Simulation summary

| Formula | Space group | Method | Remark | Energy of mixing ΔE_mix (reference states: ScZnAlO4 and ScMgAlO4, both in space group Imma) [meV atom⁻¹] |
|---|---|---|---|---|
| orthorhombic Sc2MgZnAl2O8 | #44 | PBEsol | doubtful: it includes the strain energy of another functional's geometry | -1.408 |